Calculated properties

With PET-OMat-S (machine-learned potential), we obtain for N substituting for S (site 3 of 4) in TiSn3S8 (P-3m1) (1 in 24) (remark: doubtful: it includes the strain energy of another functional's geometry) a substitution energy of 2.6 eV.

With DFT-HSE06, we obtain for the point defect Lu_Yb in Br2Yb (#60) (1 in 8) (remark: doubtful: a missing or small moment may come from starting with too little spin, or none; 4f levels left out) a calculated maximum gap around the Fermi energy of 5.556 eV and a calculated ε(lowest unoccupied) − ε(highest occupied) of 0.000 eV.

With DFT-r2SCAN, we obtain for the point defect As_S (site 2 of 2) in Ca5S6Sr (#12) (1 in 24) a M_tot per cell of 1 μB.

With DFT-PBEsol, we obtain for the (001) facet of GeTe (#83) (9.9 Å film) a calculated band gap Eg of 0.7 eV. Experiment gives bulk GeTe (amorphous) an optical gap of 0.52 eV (298 K, photon energy where absorption coefficient is 100 cm-1).